We ran r2SCAN+rVV10 on the (110) surface of IrAsSe (Pmn21) and found that its surface formation energy is 1.39 J m-2.
When the (0001) facet of KNdTe2 (R-3m, rhombohedral) is calculated with r²SCAN, the surface formation energy is 0.39 J m-2.
We ran r2SCAN+rVV10 on the (102) surface of PbCdBr4 (I41/a) and found that its surface formation energy is 0.27 J m-2.
When the (01-12) surface of Ca3Zr4O4 (P-3m1) is calculated with r²SCAN, the surface formation energy is 1.36 J m-2.
We ran r²SCAN on the (001) facet of Ga2Ge2Ir2Ni (P4/mmm, tetragonal) (no spin) and found that its surface formation energy is 0.42 J m-2.
When the (0001) facet of B2CdFKO6Zn2 (P-31c, trigonal) (another cut) is calculated with r²SCAN, the surface formation energy is 0.46 J m-2.
When the (100) surface of perovskite YTiO3 (Pnma) is calculated with r²SCAN, the surface formation energy is 1.44 J m-2.
When the (120) facet of CaGeO4Zn (Pnma, orthorhombic) is calculated with r²SCAN, the surface formation energy is 1.02 J m-2.
We ran r²SCAN on the (110) surface of NbPt (Pmmm) and found that its surface formation energy is 2.11 J m-2.
When the (10-14) facet of CN4SiZr4 (R3m, rhombohedral) is calculated with r²SCAN, the surface formation energy is 2.07 J m-2.
We ran r²SCAN on the (301) surface of Y2BeB2O7 (P-421m) and found that its surface formation energy is 1.36 J m-2.
We ran r²SCAN on the (011) facet of B7BeLa2 (Pmc2_1, orthorhombic) and found that its surface formation energy is 1.99 J m-2.
We ran r²SCAN on the (101) facet of Ba4Cs2CuGe4Si25Zn4 (I-4, tetragonal) and found that its surface formation energy is 0.82 J m-2.
We ran r²SCAN on the (11-20) facet of Ga3Pt2 (P-3m1, trigonal) and found that its surface formation energy is 1.07 J m-2.
When the (111) facet of CaHfLaO6Sc (P2_1, monoclinic) is calculated with r²SCAN, the surface formation energy is 1.41 J m-2.
When the (101) facet of O4UZn (P2/c, monoclinic) is calculated with r²SCAN, the surface formation energy is 0.57 J m-2.
We ran r²SCAN on the (11-20) surface of Tl3VO4 (P63) and found that its surface formation energy is 0.17 J m-2.
When the (100) facet of CdI2Se3 (P-1, triclinic) is calculated with r²SCAN, the surface formation energy is 0.04 J m-2.
We ran r²SCAN on the (102) facet of chalcopyrite BeN2Si (I-42d, tetragonal) and found that its surface formation energy is 2.86 J m-2.
When the (111) facet of BeO4Rh2 (Pnma, orthorhombic) is calculated with r²SCAN (remark: may be polar), the surface formation energy is 2.00 J m-2.
We ran r²SCAN on the (11-1) facet of Ba12O19V4 (C2/m, monoclinic) and found that its surface formation energy is 0.57 J m-2.
We ran r²SCAN on the (001) surface of ScTiW2 (P4/nmm) and found that its surface formation energy is 1.05 J m-2.
We ran r²SCAN on the (100) facet of B7Nb4O24Rb4Sb (P1, triclinic) and found that its surface formation energy is 0.28 J m-2.
We ran r²SCAN on the (010) facet of CuMgZn (Imma, orthorhombic) and found that its surface formation energy is 1.43 J m-2.
When the (111) facet of Ta17Ti8W7 (Fm-3m, cubic) is calculated with r²SCAN, the surface formation energy is 2.73 J m-2.
We ran r2SCAN+rVV10 on the (151) surface of K2Ag(HF2)I2 (C2221) and found that its surface formation energy is 0.26 J m-2.
When the (100) facet of AlPtTa (F-43m, cubic) is calculated with r²SCAN (remark: may be polar), the surface formation energy is 2.60 J m-2.
We ran r²SCAN on the (111) surface of Ba2Si2Te (Fd-3m) (remark: perhaps lowered by a distortion) and found that its surface formation energy is 0.39 J m-2.
We ran r²SCAN on the (210) facet of Bi4Br6Ca12I3K3Se3 (Pm-3n, cubic) and found that its surface formation energy is 0.41 J m-2.
When the (010) facet of AgS16Sc31Se32 (P-1, triclinic) is calculated with r²SCAN, the surface formation energy is 0.48 J m-2.
When the (10-13) surface of CaTbPd2P2 (P63/mmc) is calculated with r²SCAN, the surface formation energy is 1.19 J m-2.
We ran r2SCAN+rVV10 on the (010) facet of BeS4Zn3 (Pmn2_1, orthorhombic) and found that its surface formation energy is 0.65 J m-2.